substitutional Zn on an Hf site near the amorphous HfO₂/amorphous In₃GaZn₂O₈ interface, 5.4 Å into the amorphous HfO2 from interface 1, at a site bonded to 6 O by r2SCAN (remark: one site in one model; a metastable level in HSE06; involves a charge at which the stack's own anions bond to each other; the same calculation in HSE06 missed its lab check) -> transition level above valence band of amorphous In3GaZn2O8 (0/-1) 0.54 eV